[HSE06] h-BN (space group P63/mmc), Be on B's site next to a vacancy of B, at the measured lattice, charge -1, spin 1/2, about C1 symmetry, nucleus: B with 3 N at 1.39 to 1.45 Å, 1.39 Å from the atom with the most spin: ¹¹B nuclear quadrupole coupling eQV_zz/h = 3.60 MHz, EFG asymmetry parameter η = 0.18, net spin within the atom's Voronoi cell = 0.006 electrons, site-projected net spin of s character (PAW sphere) = -0.002 electrons, net p-electron spin within the atom's projector augmented-wave sphere = -0.005 electrons